rev-vdW-DF2//r2SCAN+rVV10 run on methylated amorphous SiO2 with 2.8 × 10¹⁴ Si-CH3/cm² and 1.4 × 10¹⁴ OH/cm² (SiOCH model), dimethylbis(methylcyclopentadienyl)hafnium adsorbed, simulation cell cross-section 1.45 nm² (remark: not checked against measurements; one patch of a glass that a learned potential made; the slab may have a lower form) finished: ΔE_ads for the molecularly adsorbed state (negative = stable) = -0.74 eV